At the DFT (PBEsol) level, RbCl (P6₃/mmc, no. 194) shows a bulk modulus K of 13 GPa. Experiment gives RbCl (Fm-3m) a bulk modulus of 15.6 GPa (ultrasonic). At the r2SCAN meta-GGA level, Os₂ThGe₂ (I4/mmm, no. 139) shows a bulk modulus K of 178 GPa. At the PBE+D3(BJ) level, Al₂TeSe (R3m, no. 160) shows a bulk modulus K of 28 GPa. At the PET-OMat-S (machine-learned potential) level, Al₂NP (R3m, no. 160) shows a bulk modulus K of 110 GPa. According to PET-OMat-S+D3(BJ) (machine-learned potential), Ga₅InAs₃P₃ (P3m1, no. 156) has a bulk modulus K of 69 GPa. According to PBE+D3(BJ), TiSSe (P3̄m1, no. 164) has a bulk modulus K of 45 GPa. According to r2SCAN meta-GGA, In₂YN₃ (P3̄m1, no. 164) has a bulk modulus K of 177 GPa. According to DFT (PBE), Be₃MgO₄ (P3m1, no. 156) has a bulk modulus K of 170 GPa.